Simulation summary

Calculations on monoclinic Pt₈GeSi₃ [Pm, monoclinic] with PW91 yield a DOS within ~0.4 eV of E_F of 0.167 states/eV per atom.